Calculated properties

Q: What does r2SCAN meta-GGA give for Ca7O10Sc2 (P-1, no. 2)?
A: The shear modulus is 78 GPa and the Young's modulus is 192 GPa.

Task: estimate the r2SCAN+rVV10 result for Hg9Se (P-1, no. 2).
Answer: shear modulus 5 GPa and Young's modulus 14 GPa

Task: estimate the r2SCAN meta-GGA result for H2K7La5O10 (C2/m, no. 12).
Answer: shear modulus 33 GPa and Young's modulus 82 GPa

Task: estimate the r2SCAN meta-GGA result for BeMoSi (Pnma, no. 62).
Answer: shear modulus 118 GPa and Young's modulus 295 GPa

Q: What does r2SCAN meta-GGA give for AuP2PbPd (Cmcm, no. 63)?
A: The shear modulus is 23 GPa and the Young's modulus is 64 GPa.

Q: What does r2SCAN meta-GGA give for Ba2NNb2O5 (Pm, no. 6)?
A: The shear modulus is 105 GPa and the Young's modulus is 264 GPa.

Q: What does r2SCAN+rVV10 give for Sn3Te6Y2 (C2/m, no. 12)?
A: The shear modulus is 23 GPa and the Young's modulus is 58 GPa.

Q: What does r2SCAN meta-GGA give for CoCu5H6Ni5Zn (Pmmm, no. 47)?
A: The shear modulus is 65 GPa and the Young's modulus is 175 GPa.

Task: estimate the r2SCAN meta-GGA result for SiTc2W (Fm-3m, no. 225).
Answer: shear modulus 124 GPa and Young's modulus 329 GPa

Q: What does r2SCAN meta-GGA give for Mg3Ni4O24ScTi8 (R3, no. 146)?
A: The shear modulus is 86 GPa and the Young's modulus is 224 GPa.

Task: estimate the DFT (PBEsol) result for RbAgTe (P213).
Answer: shear modulus 4 GPa and Young's modulus 11 GPa

Q: What does r2SCAN meta-GGA give for BaSSc2Se2Te (Cmcm, no. 63)?
A: The shear modulus is 33 GPa and the Young's modulus is 83 GPa.

Q: What does r2SCAN meta-GGA give for Ga3Ni8Sn10Zn3 (P2, no. 3)?
A: The shear modulus is 46 GPa and the Young's modulus is 120 GPa.

Task: estimate the r2SCAN meta-GGA result for RuInSi2P5 (P1).
Answer: shear modulus 77 GPa and Young's modulus 188 GPa

Q: What does r2SCAN meta-GGA give for Au6Mg9Pt (Pm-3m, no. 221)?
A: The shear modulus is 29 GPa and the Young's modulus is 78 GPa.

Task: estimate the r2SCAN meta-GGA result for La3NSn (P63/mmc, no. 194).
Answer: shear modulus 39 GPa and Young's modulus 98 GPa